Calculated properties

Q³ α-cristobalite SiO$_{2}$(101) surface (4.9 SiOH nm⁻²), band of the rock of CH3 bonded to N (the highest in wavenumber of 3 such; 3 modes per cell) at the reacting site before the step O-Mo(NMe2)3* → O-MoH(NMe2)2* + MeN=CH2 (earlier: Mo(NMe2)4 binds at O-H and loses NMe2 as HNMe2), slab model with a cell area of 1.6 nm²; rev-vdW-DF2 (remark: not checked against measurements); per-cell infrared absorption intensity for light polarized normal to the surface: 3.3 km/mol